{"formula": "CoGa2Al6(001) surface", "sg": "Immm, orthorhombic", "case": "6.2 Å slab", "xc": "HSE06", "WF [eV]": 4.43}
{"formula": "Ta3NbNi2Si4", "sg": "Cm, monoclinic", "xc": "PBEsol", "polycrystalline longitudinal elastic wave velocity v_l [km/s]": 6.296, "isotropic aggregate V_S [km/s]": 3.647, "Debye temperature from elastic wave velocities [K]": 501.6}
{"formula": "Ti2RhNiSb2", "sg": "R3m", "case": "(11-20) surface, 10.5 Å film", "xc": "LDA", "magnetic moment per atom [μ_B/atom]": 0.06}
{"formula": "Fe4Co3Ni3", "sg": "Pm, monoclinic", "case": "neutral Co vacancy (V(Co)) (next to 4 Co, 2 Fe and 6 Ni), 40-site supercell", "xc": "r2SCAN", "remark": "doubtful: the cells may differ in a second way, such as a distortion that only some of them made, so their differences needn't come from the stated change", "average outward breathing displacement of the defect's nearest neighbours [angstrom]": -0.043, "maximum change in position of a host atom [angstrom]": 0.477}